Simulation summary

| formula | symmetry | case | theory | computed minimum vertical band gap [eV] |
|---|---|---|---|---|
| marcasite-type osmium ditelluride (0 1 0) surface | - | 6.4 Å film | hybrid DFT (HSE06) | 0.561 |
| ordered Mg0.5Cd0.25Zn0.25Se (11-20) surface | P3m1 | 6.3 Å film | hybrid DFT (HSE06) | 3.184 |
| MgCd4Te5 | R3m | - | SG4 | 0.847 |
| RbGaSbH (11-20) surface | P3m1 | 4.4 Å film | HISS | 2.014 |